| Crystal | Space group | System | Method | Result |
|---|---|---|---|---|
| triclinic Bi4Ti9O18 | P-1, triclinic | - | GGA-PBEsol | magnetic moment per atom 0.00 Bohr magnetons per atom |
| Ba4Ge5Si3O20 | P1 | carriers: electrons | HSE06 with spin-orbit coupling where it matters, over all directions | effective mass of electrons 0.52 m0 |